First-principles data

| crystal | symmetry | case | method | remark | isotropic ³¹P hyperfine coupling a [MHz] | axial ³¹P hyperfine coupling b (A∥ = a + 2b) [MHz] |
|---|---|---|---|---|---|---|
| zinc-blende GaP | F-43m | Tc-on-Ga substitution, charge -1, spin 1/2, about C3v symmetry, nucleus: P with 4 Ga at 2.35 to 2.36 Å, 5.88 Å from the atom with the most spin, mean of 3 alike | PBEsol on HSE06 geometries | the isotropic part lacks core polarization; in a test radical the isotropic part was over 25% off the all-electron value | 66.7 | 2.44 |